Simulation summary

| Compound | Space group | Case | Functional | Result |
|---|---|---|---|---|
| AuSn2Bi | R3m | (11-20) surface, 8.5 Å film | MACE-MPA-0 (machine-learned potential) | surface energy 0.3 J/m² |
| Ga₇CoN₈ | P4/mmm, no. 123 | two widely spaced dopants | PBEsol+DMFT | largest lasting moment of a d shell in the paramagnet 0.548 μB; largest instantaneous moment of a d shell 1.292 μB |
| BaCa₆(101̄0) surface | R3̄, no. 148 | 14.2 Å thick film | GGA-PBEsol | density of states within about 0.2 eV of the Fermi level 1.437 states/eV per atom |
| Hg₂SnSiAs₄ | I4̄, no. 82 | aluminum at the mercury position (Al_{Hg}) (site 2 of 2), 1 out of 8 | r2SCAN+rVV10 | calculated gap between filled and empty levels 0.000 eV |
| BiSbSe₂Te | P2₁/m, no. 11 | nanosheet, 1L | DFT-LDA | formation energy -0.2 eV per atom |
| Y₈Sb₃Te₄S | R3̄m, no. 166 | manganese at the antimony position (Mn_{Sb}), 1 out of 6 | r2SCAN meta-GGA | lattice constant a 8.586 Å; lattice constant c 21.40 Å; mean distance from the doped site to its 6 nearest neighbours 2.649 Å; change in volume per atom -0.388 % |
| MgSnIn₄S₈ | R3m, no. 160 | - | r2SCAN meta-GGA | lattice constant a 7.794 Å; lattice constant c 18.95 Å |
| Ba₂LaAu(110) surface | P4mm, no. 99 | 5.5 Å thick film | r2SCAN meta-GGA | density of states within about 0.2 eV of the Fermi level 1.386 states/eV per atom |